Within HSE06 ΔSCF on r2SCAN+rVV10 geometries, an O atom (in C4H11O3Si; bonded to C and Si) of the adsorbed product of the step O-Si(OEt)3* + H2O → O-Si(OH)(OEt)2* + EtOH (earlier: Si(OEt)4 binds at O-H and loses OEt as EtOH) on OH-terminated α-cristobalite SiO2(101) bearing 4.9 single Si–OH groups per square nanometer (surface coverage 0.61 nm⁻²) (remark: its lab check passed, but had no case like this; the product may have lower forms) is found to have a BE(O 1s) relative to E_vac of the surface prior to adsorption (single-line experimental calibration) of 537.92 eV and an E_B(O 1s) − E_B(substrate O 1s) of -0.03 eV.